Calculated properties

Calculations on a (0001)-oriented slab of magnesium titanate (~9 Å thick, outermost Ti replaced by Sn) with PBE yield a mean nearest-neighbor separation of 1.909 Å, an out-of-plane distance between the outermost atoms of 7.558 Å and a nearest-neighbor distance between a substituted site and the rest of the film of 1.901 Å.